Zr2AgAl3 (space group R-3m) was studied in r2SCAN meta-GGA, where its elastic constant (C11) equals 226 GPa, its elastic constant (C12) equals 60.2 GPa, its elastic constant (C13) equals 69.8 GPa, its elastic constant (C33) equals 242 GPa, its elastic constant (C44) equals 72.4 GPa and its elastic constant (C14) equals -7.3 GPa.